Computed values

With DFT-LDA, we obtain for the (100) MgSnP surface (P4/nmm, #129) (8.8 Å thick) (remark: doubtful) a work function of 3.84 eV.
With MS-B86bl, we obtain for TiV2N (P4/nmm) a near-Fermi-level density of states (DOS, window half-width ≈ 0.4 eV) of 0.786 states/eV per atom.
With HSE, we obtain for the (100) surface of Y5Bi4Se (I4/m) (9.7 Å film) (remark: doubtful: it includes the strain energy of another functional's geometry) a γ_surf of 0.74 J m⁻².
Calculations on a Sb-on-Ta substitution (Sb_Ta) in TaWS3Se (Cm, #8) (25% Sb-doped) with r2SCAN+D3(BJ)-ATM (remark: doubtful: the average over energy may be far from the value at the Fermi level itself, and can even change the other way) yield a near-Fermi-level density of states (DOS, window half-width ≈ 0.4 eV) of 0.249 states/eV per atom.
With GGA-PBEsol, we obtain for ZnAlGaSeTe3 (P1, #1) a direction-averaged hole mass mh (harmonic mean) of 0.256 m₀, a G_Hill of 21.53 GPa, an E_Hill of 53.76 GPa, a highest Gamma-point phonon wavenumber of the calculated cell of 336.7 cm⁻¹, an energy relative to the composition-weighted average of ZnAl2SeTe3 and ZnGa2SeTe3 in their P1 forms of 1.292 meV per atom and a νH of 0.249.
Calculations on the (110) surface of LaCoPdSb2 (P4/nmm) (4.5 Å film) with vdW-DF2 (remark: doubtful: it includes the strain energy of another functional's geometry) yield a γ_surf of 0.52 J m⁻².
With WC, we obtain for the (11-20) scandium monoantimonide surface (P6_3/mmc, #194) (8.2 Å thick) (remark: doubtful: it includes the strain energy of another functional's geometry) a γ_surf of 1.11 J m⁻².
With r²SCAN, we obtain for the (10-10) Hf3Au2CuAl3 surface (P-62m, #189) (11.6 Å thick) an avg. NN distance rNN of 2.615 angstrom, a geometric slab thickness excluding atomic radii of 10.05 angstrom and a closest atom–atom distance of 2.526 angstrom.